According to r2SCAN, ZnS2O7 [P-1] has an elastic constant (C24) of -2.1 GPa, an elastic constant (C25) of -0.6 GPa, an elastic constant (C26) of -12.8 GPa, an elastic constant (C34) of -3.4 GPa, an elastic constant (C35) of -6.0 GPa and an elastic constant (C36) of -16.2 GPa.